Calculated properties

formula	symmetry	functional	bulk modulus [GPa]
Ba2ZrGeO6	Fm-3m, No. 225	PET-OMAD-S (machine-learned potential)	162